Computed values

[RPBE//r²SCAN+rVV10] pristine monoclinic HfO2(-111) slab after swapping 5.3 O atoms per nm² for 2 Cl atoms each, reaction O(surface) + Cl2(g) → 2 Cl(surface) + 1/2 O2(g), 1.31 nm² slab cell (remark: not checked against measurements; a rebuilt layer, which a real surface needn't reach): mean reaction energy (from zero up to this coverage) = 0.14 eV
[r²SCAN+rVV10] initially bare Al(100), after adsorbing 9.4 Cl per nm², reaction Cl(g) → Cl(surface), 1.27 nm² cell (remark: this method missed its lab check; a rebuilt layer, which a real surface needn't reach): mean reaction energy (from zero up to this coverage) = -3.71 eV